Computed values

## SbNb2VO10 (space group Pm)
SevenNet-0 (machine-learned potential) results
lowest q = 0 optical phonon frequency ν_opt (minus sign if imaginary): -525.9 cm-1

## ordered ScIn0.5Ga0.5O3 (space group R3), uniaxial [1-100] strain of +3%, laterally clamped
DFT (PBEsol) results
lowest q = 0 optical phonon frequency ν_opt (minus sign if imaginary): 139.3 cm-1
mean clamped-ion dielectric constant: 4.853
n_avg (long-wavelength limit, mean over directions): 2.203